DFT results

(010) monoclinic Ca3Ga4Al2 surface (C2/m), 4.4 Å slab / DFT (PBEsol) / surface energy per unit area 0.9 J/m^2
trigonal TiSnSe4 (P-3m1), antimony on the titanium site, 1 out of 6 / HSE06+D3(BJ) / calculated E_gap (HOMO-LUMO) 0.000 eV
(100) tetragonal KMoPO5Cl surface (P4/nmm), 12.9 Å slab / DFT (r2SCAN) / largest local magnetic moment (spin contribution) 0.499 Bohr magnetons
SrWGaO5 (C2/c) / DFT (PBEsol) / lowest optical phonon frequency at Γ (imaginary shown as negative) 71.75 1/cm
orthorhombic HfWSi (Pnma), molybdenum on the tungsten site, doped with 25% molybdenum / DFT (r2SCAN) / lattice parameter a 6.918 Å / unit cell dimension b 3.494 Å / c 8.162 Å / average nearest-neighbor distance at the 6-coordinate dopant site 2.625 Å / ΔV/V (per-atom volumes) 0.008 %
(001) tetragonal CoNi2 surface (I41/amd), 5.2 Å slab / DFT (r2SCAN) / average distance from each atom to its closest neighbor 2.436 Å / film thickness (nucleus to nucleus) 3.424 Å / minimum distance between any two atoms 2.426 Å
orthorhombic Hf3GaC (Cmcm) / r²SCAN+D3(BJ)-ATM / density of electronic states g(E) within roughly 0.4 eV on either side of the Fermi level 0.495 states/eV per atom
Nb3Cr (Fm-3m), neutral Nb-on-Cr antisite, 32-atom cell, Nb-rich / hybrid DFT (HSE06) (remark: doubtful: it includes the strain energy of another functional's geometry) / defect formation enthalpy ΔH_f 0.0 eV
orthorhombic cobalt(II) tellurite (CoTeO3) (Pnma), (001) surface, 10.5 Å slab / DFT (PBEsol) (remark: not the ground state) / E_vac − E_CBM 4.5 eV
hexagonal Sc3Rh2In3 (P-62m), tin on the indium site, 1 out of 9 / DFT (r2SCAN) / lattice parameter a 7.445 Å / c 3.288 Å / average nearest-neighbor distance at the 12-coordinate dopant site 3.102 Å / ΔV/V (per-atom volumes) 0.049 %
ZrAuIn (F-43m), (110) surface, 11.3 Å film / r²SCAN+SOC (remark: doubtful: it includes the strain energy of another functional's geometry) / surface energy per unit area 1.8 J/m^2
(100) monoclinic In4AlP2Sb3 surface (C2), 14.6 Å slab / hybrid DFT (HSE06) / calculated E_g 1.3 eV